Calculated properties

| Crystal | Space group | Case | Method | Remark | Result |
|---|---|---|---|---|---|
| Zr2Ir6B | Fm-3m, no. 225 | - | LDA | doubtful: it includes the strain energy of another functional's geometry | ΔEf -0.86 eV atom⁻¹ |
| Y2IrRh | Fm-3m, no. 225 | nickel at the iridium position (Ni_Ir), substitution level 1/8 | r²SCAN | - | lattice parameter along the a axis 6.827 Å; average nearest-neighbor distance at the 8-coordinate dopant site 2.955 Å; relative change in volume per atom -0.166 % |
| Co11NiZn4C2 | I4mm, no. 107 | - | PBEsol | - | DOS near EF (about ±0.4 eV) 1.123 states/eV per atom; spin polarisation in the vicinity of the Fermi level -60.15 %; maximum atom-resolved spin moment 1.522 μ_B; alloy formation enthalpy from the P4/mmm parent compounds Ni6Zn2C and Co6Zn2C 3.130 meV per atom |
| Al2B2N3As | Cm, no. 8 | (0 1 0) slab, d_slab = 4.0 Å | PBEsol | doubtful: a label or description may not fit the structure that was computed | work function φ 4.30 eV |
| ordered AlP0.625As0.375 | Pm, no. 6 | - | PBEsol | doubtful | CBM effective mass 0.31 m_e |
| SnPtTa4Te12 | P-1, no. 2 | - | r²SCAN+D3(BJ) | - | ρ_calc 8.455 g/cm³; ⟨dNN⟩ 2.748 Å; lattice parameter along the a axis 7.496 Å; b lattice parameter 8.808 Å; cell parameter along the c axis 8.941 Å; mean bond length at the Pt site for 6-fold coordination 2.703 Å |
| Au5Cu | P-62m, no. 189 | neutral oxygen interstitial (O_i), 36-atom simulation cell | r²SCAN | - | maximum displacement of a host atom from its unrelaxed position 0.453 Å |
| Fe4PtPd | F-43m, no. 216 | manganese at the iron position (Mn_Fe), substitution level 1/16 | HSE06 | - | DOS near EF (about ±0.4 eV) 0.341 states/eV per atom; spin polarisation in the vicinity of the Fermi level -33.81 %; total magnetization of the cell 50.99 μ_B; maximum atom-resolved spin moment 3.975 μ_B |
| Ba2AgSi | R3m, no. 160 | (11-20) slab, d_slab = 6.8 Å | r²SCAN | - | DOS near EF (about ±0.2 eV) 0.455 states/eV per atom |
| HfTa5C6 | C2/m, no. 12 | tin at the tantalum position (Sn_Ta) (site 3 of 3), substitution level 1/15 | r²SCAN | doubtful | DOS near EF (about ±0.4 eV) 0.254 states/eV per atom |
| SrNbIr2Al | I-4m2, no. 119 | tungsten at the niobium position (W_Nb), substitution level 1/5 | PBEsol | - | ΔE_sub 0.92 eV |
| Ta5NbMo6 | Immm | (001) surface, 13.5 Å film | LDA | doubtful: it includes the strain energy of another functional's geometry | surface energy 3.30 J m-2 |